compound & space group & case & method & remark & result \\
\hline
triclinic K$_8$Sr$_8$Sn$_8$HCl$_{39}$ & #1 & - & r²SCAN+rVV10 & - & bulk modulus 27 GPa \\
trigonal Zn$_8$Ga$_2$O$_{11}$ (0001) & #164 & - & r2SCAN & - & ionization potential 4.99 eV \\
WNiP & P-62m & - & r2SCAN & - & calculated band gap 0.00 eV \\
orthorhombic Ta$_5$Ni$_{13}$Pd$_2$ & #59 & - & r2SCAN & - & formation energy -0.33 eV per atom \\
monoclinic Ca$_3$MnN$_3$ & #12 & - & r2SCAN & - & net magnetic moment 0.00 μB per atom \\
Ti2AsH & Cmcm & (150) surface & r2SCAN & - & work function 3.91 eV \\
rhombohedral Ir$_{32}$ZnAl$_{31}$ & #160 & - & r2SCAN & - & density 13.56 g/cm³; energy above competing phases 63 meV/atom; cohesive energy 6.28 eV/atom; states at Fermi level 0.19 per eV per atom \\
tetragonal Li$_3$CuO$_2$ & #122 & - & HSE06 & - & calculated band gap 2.53 eV \\
rhombohedral NaHoSe$_2$ & #166 & - & DD-r²SCANH & 4f levels left out & excess of the least direct gap over the band gap by DD-r2SCANH 1.08 eV \\
Mg4NbRh4Al & Cmmm & - & r2SCAN & - & bulk modulus 100 GPa \\
rhombohedral Pt$_4$GeAs$_7$ & #146 & - & r2SCAN & - & formation energy -0.54 eV per atom \\
monoclinic Lu$_{12}$BiTa$_3$O$_{28}$ & #3 & - & r²SCANh & - & volume 12.8 Å³ per atom \\
monoclinic CsAgHfTe$_2$S & #11 & - & r²SCAN+rVV10 & - & calculated least direct gap 0.38 eV \\
tetragonal RbZnSb & #129 & - & r²SCAN+rVV10 & - & density 4.97 g/cm³; energy above competing phases 51 meV/atom; cohesive energy 2.20 eV/atom; states at Fermi level 0.14 per eV per atom \\
monoclinic Cs$_4$Li$_3$MgSbTe$_3$ & #11 & - & HSE06+D3 & - & calculated least direct gap 2.02 eV; calculated band gap with spin-orbit coupling 1.77 eV; density 4.60 g/cm³; energy above competing phases 11 meV/atom \\
TaFeAl & Cmcm & - & r2SCAN & - & spin polarisation of the current, negative for the minority spin 0.00 %; lowest plasma frequency of any direction 1.51 eV; highest plasma frequency of any direction 1.83 eV; resistivity times mean free path 31.5 10⁻¹⁶ Ω m²; resistivity times mean free path, along the best axis 27.2 10⁻¹⁶ Ω m²; resistivity times mean free path, along the worst axis 34.7 10⁻¹⁶ Ω m² \\
orthorhombic ordered Hf$_{0.5}$Zr$_{0.5}$Ni & #26 & - & r2SCAN & - & spin polarisation of the current, negative for the minority spin 0.00 %; lowest plasma frequency of any direction 2.83 eV; highest plasma frequency of any direction 3.54 eV; resistivity times mean free path 17.4 10⁻¹⁶ Ω m²; resistivity times mean free path, along the best axis 14.3 10⁻¹⁶ Ω m²; resistivity times mean free path, along the worst axis 22.2 10⁻¹⁶ Ω m² \\
TaPd2Cu & I4/mmm & pair: Cu Pd & a learned potential & - & cost of the cheapest exchange of two atoms by a learned potential, in cells that it relaxed and DFT didn't 0.45 eV; height of the lowest other order in the smallest cells, or in any if it lies clearly below the crystal, by a learned potential, in cells that it relaxed and DFT didn't 64 meV per atom \\
F$_{15}$KTa$_2$Zn$_2$ & R$\bar{3}$c & - & HSE06 & - & calculated band gap 6.33 eV \\
tetragonal DyOF & #129 & - & TASK & 4f levels left out & calculated excess of the least direct gap over the band gap in TASK 0.24 eV \\
Zr7C6 & R-3 & - & PBEsol & - & bulk modulus 201 GPa \\
Tl2Hf4N3 & P-3m1 & - & r2SCAN & - & density 13.61 g/cm³; energy above competing phases 111 meV/atom; cohesive energy 6.10 eV/atom; states at Fermi level 0.26 per eV per atom \\
monoclinic SrBi$_4$S$_7$ & #8 & - & r²SCAN+rVV10 & - & density 6.02 g/cm³; energy above competing phases 36 meV/atom; cohesive energy 3.57 eV/atom \\
Zn3SeS2 & I-4m2 & - & r2SCAN & - & volume 20.6 Å³ per atom \\
LiNi2Ga3 & P4/mmm & (001) surface, sites: 2 & RPA, on RPBE's structures & - & adsorption energy of H in the RPA -0.41 eV \\
GdBeGe & P63/mmc & (10-12) surface & r2SCAN & - & surface energy 1.39 J/m² \\
Cs3NbSe4 & Pnma & - & HSE06 & - & calculated band gap 2.99 eV \\
monoclinic Ti$_5$Al$_7$ & #12 & - & r2SCAN & - & volume 15.9 Å³ per atom \\
Ba2Sr2NiFeMo2O12 & Pmmm & - & r²SCAN+U & - & calculated band gap 0.76 eV \\
tetragonal Sr$_4$YCuFe$_3$O$_{11}$ & #107 & - & HSE06 & - & calculated band gap 2.44 eV \\
NiSi2 & Fm-3m & slab: large & RPBE & +0.10 eV on another face & adsorption energy of H by RPBE -0.16 eV \\
trigonal Mg$_3$TeSe$_2$ (01$\bar{1}$2) & #164 & - & r2SCAN & - & ionization potential 4.59 eV \\